Computed values

compound  case  method  remark  infrared band strength per cell, summed over the two in-plane axes [km/mol]
SiO2(101) (α-cristobalite, 4.9 single silanols/nm²)  band of the rock of CH3 bonded to N (the 2nd highest in wavenumber of 3 such; 3 modes per cell) at the reacting site after the step O-H* + HfCp(NMe2)3 → O-Hf(NMe2)3* + CpH, 1.6 nm² surface cell  DFT (PBEsol)  not checked against measurements; the product may have lower forms; rough, from few k-points  37